{"compound": "tetragonal Cu2In2O2SSe", "space_group": "P4mm", "method": "r2SCAN+D4", "DOS near EF (about ±0.2 eV) [states/eV per atom]": 0.186}
{"compound": "PbSiGe2", "space_group": "Amm2", "system": "+1.6% uniaxial strain along [100], other dimensions held", "method": "WC", "DOS near EF (about ±0.2 eV) [states/eV per atom]": 0.083}
{"compound": "tetragonal Ti4VIn3", "space_group": "I4/mmm", "method": "HSE06", "DOS near EF (about ±0.2 eV) [states/eV per atom]": 0.368}
{"compound": "cubic Ti6IrBi", "space_group": "Pm-3", "system": "under 1.5 GPa", "method": "r2SCAN+SOC", "DOS near EF (about ±0.2 eV) [states/eV per atom]": 0.992}
{"compound": "cubic TaHfW2", "space_group": "Fm-3m", "system": "in the unit cell of TaNbW2", "method": "HSE06", "DOS near EF (about ±0.2 eV) [states/eV per atom]": 0.831, "average Fermi velocity [10⁵ m/s]": 7.465}
{"compound": "AgCo4", "space_group": "I4/m", "method": "r²SCAN", "DOS near EF (about ±0.2 eV) [states/eV per atom]": 0.784, "spin polarization near EF [%]": -68.74, "maximum local spin moment [Bohr magnetons]": 1.888}
{"compound": "rhombohedral RuPt2AgRh4", "space_group": "R-3m", "method": "r²SCAN", "DOS near EF (about ±0.2 eV) [states/eV per atom]": 1.070, "spin polarization near EF [%]": -18.49, "maximum local spin moment [Bohr magnetons]": 1.744}
{"compound": "orthorhombic Mo2RhCo5", "space_group": "Amm2", "method": "r²SCAN", "DOS near EF (about ±0.2 eV) [states/eV per atom]": 0.593, "spin polarization near EF [%]": 18.47, "maximum local spin moment [Bohr magnetons]": 1.054}
{"compound": "tetragonal MgY2Ni4Si3", "space_group": "P-4m2", "system": "+1% equibiaxial strain in (110)", "method": "HSE12", "DOS near EF (about ±0.2 eV) [states/eV per atom]": 0.329}
{"compound": "trigonal RuCu2", "space_group": "P-3m1", "system": "in the unit cell of NiCu2", "method": "r²SCAN", "DOS near EF (about ±0.2 eV) [states/eV per atom]": 0.699, "average Fermi velocity [10⁵ m/s]": 5.069}
{"compound": "Nb2Pt3", "space_group": "Immm", "method": "PBEsol", "DOS near EF (about ±0.2 eV) [states/eV per atom]": 0.594}
{"compound": "TiNb6Pb", "space_group": "Amm2", "method": "HSE06", "DOS near EF (about ±0.2 eV) [states/eV per atom]": 0.720}
{"compound": "purple gold (AuAl2)", "system": "+2% axial strain in the [110] direction", "method": "r2SCAN+D3(BJ)", "DOS near EF (about ±0.2 eV) [states/eV per atom]": 0.291, "average Fermi velocity [10⁵ m/s]": 11.17, "strain energy Es [meV per atom]": 2.602, "uniaxial stress σ (positive in tension) [GPa]": 2.599}
{"compound": "tetragonal Al2SiO", "space_group": "I-42d", "method": "LDA", "DOS near EF (about ±0.2 eV) [states/eV per atom]": 0.077}
{"compound": "cubic Co3AgAl4", "space_group": "Im-3m", "method": "r²SCAN", "DOS near EF (about ±0.2 eV) [states/eV per atom]": 0.272, "spin polarization near EF [%]": 12.23, "maximum local spin moment [Bohr magnetons]": 0.975}
{"compound": "tetragonal LuCrRh6", "space_group": "P4/mmm", "method": "MS0", "DOS near EF (about ±0.2 eV) [states/eV per atom]": 0.610}
{"compound": "tetragonal TaCo2Al5", "space_group": "I4/mmm", "method": "LDA (VWN)", "DOS near EF (about ±0.2 eV) [states/eV per atom]": 0.220}
{"compound": "CePt", "space_group": "Cmcm", "method": "PBEsol", "DOS near EF (about ±0.2 eV) [states/eV per atom]": 3.065, "average Fermi velocity [10⁵ m/s]": 1.268, "spin polarization near EF [%]": 46.56, "maximum local spin moment [Bohr magnetons]": 0.343}
{"compound": "rhombohedral Zr3Ti3Ir2", "space_group": "R32", "method": "HISS", "DOS near EF (about ±0.2 eV) [states/eV per atom]": 0.676}
{"compound": "tetragonal BaIn4GeSi2", "space_group": "P4/mmm", "method": "PBEsol", "DOS near EF (about ±0.2 eV) [states/eV per atom]": 0.435}
{"compound": "cubic HfMnAuRh", "space_group": "F-43m", "method": "WC", "DOS near EF (about ±0.2 eV) [states/eV per atom]": 0.723, "average Fermi velocity [10⁵ m/s]": 5.149, "spin polarization near EF [%]": -21.86, "maximum local spin moment [Bohr magnetons]": 3.890}
{"compound": "NbMoS4", "system": "atomically thin sheet, +2% in-plane biaxial strain", "method": "LDA", "DOS near EF (about ±0.2 eV) [states/eV per atom]": 0.472}
{"compound": "tetragonal UBiTe", "space_group": "P4/nmm", "method": "HSE06", "DOS near EF (about ±0.2 eV) [states/eV per atom]": 0.264, "spin polarization near EF [%]": 49.21, "maximum local spin moment [Bohr magnetons]": 2.696}
{"compound": "tetragonal ScPt2Zn2", "space_group": "P4/mmm", "system": "in the unit cell of LaPt2Zn2", "method": "optPBE-vdW", "DOS near EF (about ±0.2 eV) [states/eV per atom]": 0.569}